Computed values

Task: estimate the r²SCAN+rVV10 result for La8PtAs3Te4 (space group R-3m).
Answer: μ0M 0.049 T and spin polarisation at the Fermi level -32 %

Q: What does r²SCAN give for RbNa2PuF6 (space group R3)?
A: The μ0M is 0.35 T.

Q: What does r²SCAN+U give for Li2Cr2(HPO4)3(PO4) (space group P1)?
A: The μ0M is 0.21 T and the spin polarisation at the Fermi level is 100 %.

Task: estimate the r²SCAN result for Ba4Pa3VO12 (space group Im-3m).
Answer: μ0M 0.14 T and spin polarisation at the Fermi level 100 %